Q: What does LDA give for anatase TiO2 with 2 Ge for Ti in 8 formula units (one quasi-random cell, stress-free, space group C2/m, the ideal anatase cell's axes a ≤ b) (remark: the same calculation in r2SCAN+rVV10 missed its lab check)?
A: The soft-mode frequency (E ∥ a) is 204 cm-1, the soft-mode wavenumber along b is 205 cm-1, the soft phonon frequency for polarization along c is 322 cm-1, the soft-mode dielectric strength normalised to the sum over all polar phonons (E ∥ a) is 0.16, the soft-mode share of the b-axis lattice permittivity is 0.11 and the soft-mode share of the c-axis lattice permittivity is 0.11.

Q: What does r2SCAN+rVV10 give for oxygen-deficient Al-doped rutile TiO₂ (2 Ti-site Al and 1 O vacancy in 8 f.u.) ((001) epilayer, +2% biaxial strain, most stable atomic arrangement identified, sp. gr. Cm, ideal rutile crystal axes chosen so that a ≤ b) (remark: this method missed its lab check; r2SCAN+rVV10 missed a lab check of how strain shifts anatase's soft mode; undoped rutile TiO2 comes out much too soft)?
A: The soft-mode frequency (E ∥ a) is 268 cm-1, the soft-mode wavenumber along b is 268 cm-1, the soft phonon frequency for polarization along c is 134 cm-1, the soft-mode dielectric strength normalised to the sum over all polar phonons (E ∥ a) is 0.16, the soft-mode share of the b-axis lattice permittivity is 0.16 and the soft-mode share of the c-axis lattice permittivity is 0.48.